Calculated properties

rhombohedral CaSc2SnO6 (R3, no. 146) was studied in r²SCAN, where its hole effective mass m_h* harmonically averaged over directions equals 2.681 mₑ, its G_H equals 74.78 GPa, its VRH-averaged elastic modulus E equals 194.6 GPa, its c11 equals 289.0 GPa and its c12 equals 138.1 GPa.
cubic MgZrIrTl (F-43m, no. 216) was studied in r²SCAN, where its hole effective mass m_h* harmonically averaged over directions equals 0.475 mₑ.
Within HSE06, InGa4SbP4 (Cm) is found to have a hole effective mass m_h* harmonically averaged over directions of 0.278 mₑ and an energy of mixing ΔE_mix (reference states: InGa4Sb5 and InGa4P5, both in space group Imm2) of 29.97 meV per atom.
monoclinic As3PTe6 (Cm, no. 8) was studied in HSE06+D3(BJ), where its hole effective mass m_h* harmonically averaged over directions equals 0.132 mₑ and its energy of mixing ΔE_mix (reference states: As2Te3 and P2Te3, both in space group C2/m) equals 6.014 meV per atom.